We ran r2SCAN molecular dynamics on one impact of a neutral 25 eV Kr atom on bare Si(100), with buckled dimers (p(2×2)) (incident along the normal, aimed at a point 0.1 Å from the highest Si atom, on a line that passes 0.10 Å from Si at the top and 1.82 Å from Si 1.4 Å below the top, slab at 0 K, depths below the host's highest atom, negative above it) (remark: one trajectory, not a mean) and found that its instantaneous projectile kinetic energy (t = 69.8 fs) is 4.08 eV, its instantaneous projectile kinetic energy (t = 121.3 fs) is 1.51 eV, its instantaneous projectile kinetic energy (t = 205.3 fs) is 0.55 eV, its instantaneous projectile kinetic energy (t = 304.3 fs) is 2.35 eV and its instantaneous projectile kinetic energy (t = 358.3 fs) is 2.39 eV.
When one impact of a neutral 25 eV Ar atom on fluorinated monoclinic HfO2(-111), with 18.3 F per nm², after adding 3.1 HF per nm² (θi = 0°, b = 1.60 Å from F at −2.5 Å and 0.76 Å from F at −3.6 Å relative to the top, T_slab = 0 K, depth positive below the host's top atom and negative above) is calculated with r2SCAN molecular dynamics (remark: the total energy wasn't well conserved; one trajectory, not a mean), the instantaneous projectile kinetic energy (t = 1.2 fs) is 25.02 eV, the instantaneous projectile kinetic energy (t = 7.1 fs) is 25.00 eV, the instantaneous projectile kinetic energy (t = 13 fs) is 24.89 eV, the instantaneous projectile kinetic energy (t = 18.9 fs) is 24.75 eV, the instantaneous projectile kinetic energy (t = 24.9 fs) is 24.70 eV and the instantaneous projectile kinetic energy (t = 30.8 fs) is 24.39 eV.
When one impact of a neutral 25 eV Xe atom on Mo(110) + 0.5 ML O (3-fold hollow, 2×1) (incident along the normal, on a line that passes 0.97 Å from Mo 0.1 Å below the top and 1.70 Å from Mo at the top, slab at 0 K, depths below the host's highest atom, negative above it) is calculated with r2SCAN molecular dynamics (remark: one trajectory, not a mean), the instantaneous projectile kinetic energy (t = 1.3 fs) is 25.06 eV, the instantaneous projectile kinetic energy (t = 11.6 fs) is 25.07 eV, the instantaneous projectile kinetic energy (t = 22.3 fs) is 24.90 eV, the instantaneous projectile kinetic energy (t = 33.1 fs) is 24.04 eV, the instantaneous projectile kinetic energy (t = 44.3 fs) is 19.35 eV and the instantaneous projectile kinetic energy (t = 52.2 fs) is 10.87 eV.